Computed values

hybrid DFT (HSE06) gives Ag substituting for Ta in AlB2-type TaB2 (P6/mmm) (1 in 24) (remark: doubtful) a substitution energy of 4.3 eV. DFT (r2SCAN) gives Cs2BaHg2S4 (C2/m) (remark: doubtful) a m_h* (harmonic average over directions) of 0.860 m₀.